DFT results

Within PBEsol, Ba3NiNb2O9 (P63/mmc) is found to have a G-modulus of 57 GPa and an E of 148 GPa. Within r2SCAN, TiWFe4Al2 (R3m, rhombohedral) is found to have a G-modulus of 103 GPa and an E of 254 GPa. Ca2PbTiSi2O10 (P-1) was studied in r2SCAN, where its G-modulus equals 66 GPa and its E equals 169 GPa. LiSr2IrO6 (P1, triclinic) was studied in r2SCAN, where its G-modulus equals 34 GPa and its E equals 89 GPa.